1. Fr2NbSeCl5 (I4mm, #107), ε = +3% along [001], all other strain components zero: DFT-r2SCAN lowest q = 0 optical phonon frequency ν_opt (minus sign if imaginary) 32.16 cm^-1, average electronic part of the relative permittivity 3.124, static refractive index n(0) averaged over directions 1.768, birefringence n∥ − n⊥ relative to the optic axis 0.083